* Cu3Ir [No. 221]: r2SCAN calculated density 12.94 g/cc, average distance from each atom to its closest neighbor 2.590 Å, length of lattice vector a 3.663 Å, average distance from Ir to its 12 nearest neighbors 2.590 Å, average distance from Cu to its 12 nearest neighbors 2.590 Å
* Sn3GeO8 [Immm]: PBEsol calculated density 6.691 g/cc, average distance from each atom to its closest neighbor 1.969 Å, length of lattice vector a 6.270 Å, b-axis length 6.631 Å, c-axis length 6.646 Å, average distance from Sn to its 6 nearest neighbors 2.062 Å